compound & space group & method & result \\
\hline
ZnSc2CrO6 & P-1 & r2SCAN+U & volume per atom 11 Å³ per atom \\
Cr3TeSe2(10-12) surface & P6_3/mmc, No. 194 & r2SCAN+rVV10 & E_surf 0.7 J/m² \\
Pu5AgHg2 & Cmcm, No. 63 & DFT (r2SCAN) & volume per atom 27 Å³ per atom \\
Ru6Si & Cmcm & DFT (r2SCAN) & formation enthalpy -0.2 eV/atom \\